First-principles data

We ran DD-PBE0 on HSE06 geometries on an interstitial Os atom (Os_i) in c-Si (charge 0, spin 1, about Td symmetry, nucleus: Si with 4 Si at 2.35 to 2.36 Å, 4.51 Å from the atom with the most spin, mean of 12 alike) and found that its net spin on the atom (in its Voronoi cell) is 0.016 electrons.